Computed values

compound  symmetry  theory  volume [Å³/atom]
InGaS2  P-6m2  LDA  22.8